First-principles data

Formula & Symmetry & Case & Theory & Remark & Result \\
\hline
alpha-vanadium(V) oxide & - & ε$_{biax}$ = +0.5% in the (100) plane & PET-OMat-S (machine-learned potential) & doubtful: it relaxed to a cell whose proportions differ from the given one's by over 8% & energy relative to the unstrained cell 0.172 meV/atom; mean in-plane stress, positive in tension 0.393 GPa \\
As1 Ga1 In3 Sb3 & Cm & uniaxially strained by +1.5% along [100] & GGA-PBEsol & - & energy relative to the unstrained cell 1.616 meV/atom; uniaxial stress, positive in tension 1.122 GPa \\